First-principles data

* H interstitial in amorphous In-Zn-O (In:Zn = 5:1), Fermi level at the conduction band minimum, against ½H2: DFT (r2SCAN) (remark: a learned potential made the glass; the activation energy is too high, to judge by measurements; some of HISS's saddles weren't converged) standard deviation over samples of the lowest formation energy plus long-range migration barrier (charge +1) 0.08 eV
* H interstitial in amorphous In-Ga-Zn-O (In:Ga:Zn = 3:1:2), Fermi level at the conduction band minimum, against ½H2: hybrid DFT (HSE06) (remark: a learned potential made the glass; the activation energy is too high, to judge by measurements) standard deviation over samples of the lowest formation energy plus long-range migration barrier (charge +1) 0.13 eV
* H interstitial in amorphous Ga2O3, Fermi level at the conduction band minimum, against ½H2: DD-PBE0 (remark: a learned potential made the glass; the activation energy is too high, to judge by measurements) standard deviation over samples of the lowest formation energy plus long-range migration barrier (charge +1) 0.14 eV
* H interstitial in amorphous In-W-O (In:W = 14:1), Fermi level at the conduction band minimum, against ½H2: DD-PBE0 (remark: a learned potential made the glass; the activation energy is too high, to judge by measurements on In-Ga-Zn oxides) standard deviation over samples of the lowest formation energy plus long-range migration barrier (charge +1) 0.10 eV